Calculated properties

r²SCAN+rVV10 predicts that the band of the bend of SiH bonded to two Cl and Ge (the lower in wavenumber of 2 such; one mode per cell) at the reacting site after the step SiH2Cl2(g) → SiHCl2* + H* (at two bonded surface atoms (bare Ge and bare Ge)) on otherwise H-terminated Si(110) (1.3 nm² cell) (remark: the product may have lower forms) has a harm. freq. of 746 cm^-1 and a harmonic frequency of the deuterated isotopologue (D replacing H) of 559 cm^-1.
DFT (PBEsol) predicts that the band of the symmetric Si-C stretch of CH3 bonded to Si (mixed with the wag of NH2 bonded to Al; one mode per cell) at the reacting site after the step N-H* + SiMe3(NMe2) → N-SiMe3* + HNMe2 on AlN(10-10) surface with each top-layer Al capped by one NH<sub>2</sub> and each top-layer N by one H (0.9 nm² cell) (remark: the product may have lower forms; less sure, as it couples to atoms that were held) has a harm. freq. of 627 cm^-1.
r²SCAN+rVV10 gives the band of the antisymmetric stretch of H bonded to Ge and Si (one mode per cell) at the reacting site after the step SiH3* → SiH* + H2(g) (at two bonded surface atoms (Ge-SiH3 and Ge-H)) on otherwise H-terminated Ge(110) (1.4 nm² cell) (remark: the product may have lower forms) a harm. freq. of 1266 cm^-1 and a harmonic frequency of the deuterated isotopologue (D replacing H) of 901 cm^-1.
DFT (PBEsol) predicts that the band of the Si-O stretch of OH bonded to Hf and Si (mixed with the motion of the slab's own bonds; one mode per cell) at the reacting site after the step O-HfCl3* + NH3 → O-HfCl2(NH2)* + HCl (earlier: HfCl4 binds at O-H and loses Cl as HCl) on hydroxylated (101) face of α-cristobalite SiO<sub>2</sub> with 4.9 OH nm⁻² present as single silanols (1.6 nm² cell) (remark: such values missed their lab check in r2SCAN+rVV10; the product may have lower forms) has a harm. freq. of 815 cm^-1.
r²SCAN+rVV10 gives the band of the antisymmetric N-H stretch of hydrogen-bonded NH2 bonded to Si (one mode per cell) at the reacting site after the step N-H* + MoF6 → N-MoF5* + HF on β-Si<sub>3</sub>N<sub>4</sub>(0001) with 6.0 NH<sub>2</sub>/nm² and 6.0 NH/nm² (1.5 nm² cell) (remark: such values missed their lab check in r2SCAN+rVV10; the product may have lower forms) a harm. freq. of 3576 cm^-1 and a harmonic frequency of the deuterated isotopologue (D replacing H) of 2635 cm^-1.
DFT (r2SCAN) predicts that a hydrogen interstitial defect neighboring a magnesium substitutional on silicon (H<sub>i</sub>–Mg<sub>Si</sub>) in 4H-SiC (4H polytype, charge -1, Cs symmetry, local vibrational mode: the 2nd highest of 3, a bend or wag of H across its bond to C) has a harm. freq. of 1259 cm^-1 and a harmonic frequency with ¹³C replacing one ¹²C atom 1.09 Å from the defect's H of 1254 cm^-1.
HSE06 at r²SCAN's lattice predicts that interstitial oxygen neighboring an aluminum substitutional on gallium (O<sub>i</sub>–Al<sub>Ga</sub>) in InGaZnO<sub>4</sub> (P2/m) (Ga and Zn ordered in rows, charge +1, C1 but nearly Cs symmetry, local vibrational mode: the highest of 3, mainly a stretch of O-O) (remark: its lab check passed, but had no case like this) has a harm. freq. of 1318 cm^-1.
PBEsol at r²SCAN's lattice predicts that a tantalum substitutional on hafnium neighboring a carbon substitutional on oxygen (TaHf–CO) in baddeleyite-type HfO<sub>2</sub> (charge +2, at a 3-fold site of O, C1 symmetry, local vibrational mode: the only one, mainly a stretch of O-C) (remark: its lab check passed, but had no case like this) has a harm. freq. of 939 cm^-1.
DFT (r2SCAN) predicts that a hydrogen interstitial defect neighboring a tantalum substitutional on zirconium (H<sub>i</sub>–Ta<sub>Zr</sub>) in monoclinic ZrO<sub>2</sub> (P2<sub>1</sub>/c) (charge 0, C1 symmetry, local vibrational mode: the 2nd highest of 3) has a harm. freq. of 1257 cm^-1 and a harmonic vibrational frequency of the deuterated defect (H → D) of 915 cm^-1.
RPBE at r²SCAN's lattice predicts that a hydrogen interstitial defect neighboring a carbon substitutional on oxygen (H<sub>i</sub>–C<sub>O</sub>) in alpha-Al<sub>2</sub>O<sub>3</sub> (R-3c) (charge -1, C1 symmetry, local vibrational mode: the 2nd highest of 4, a bend or wag of H across its bond to C) has a harm. freq. of 1161 cm^-1.